Computed values

At the DD-RSH-CAM level, a nitrogen interstitial defect in alpha-gallium oxide shows a distance from the N atom to its nearest neighbour, O (charge +5) of 1.23 Å, a distance from the N atom to its nearest neighbour, O (charge +3) of 1.38 Å, a distance from the N atom to its nearest neighbour, O (charge +2) of 1.30 Å, a distance from the N atom to its nearest neighbour, O (charge 0) of 1.30 Å, a distance from the N atom to its nearest neighbour, O (charge -1) of 1.40 Å and a distance from the N atom to its nearest neighbour, Ga (charge -3) of 1.90 Å.
According to r2SCAN, a substitutional nitrogen impurity at the oxygen site in t-zirconia (remark: this charge state isn't settled) has a distance from the N atom to its nearest neighbour, O (charge +2) of 1.38 Å and a displacement of the N atom from the lattice site (charge +2) of 1.25 Å.
According to r2SCAN, a substitutional nitrogen impurity at the oxygen site in triclinic ordered Hf$_{0.5}$Zr$_{0.5}$O$_2$ [#2] (an ordered alloy, on the 2i site with 1 Hf + 2 Zr + 1 O neighbours at a mean 2.20 Å) has a distance from the N atom to its nearest neighbour, O (charge +5) of 1.27 Å, a displacement of the N atom from the lattice site (charge +5) of 2.18 Å, a distance from the N atom to its nearest neighbour, O (charge +4) of 1.36 Å, a displacement of the N atom from the lattice site (charge +4) of 2.14 Å, a distance from the N atom to its nearest neighbour, O (charge +2) of 1.39 Å and a displacement of the N atom from the lattice site (charge +2) of 0.94 Å.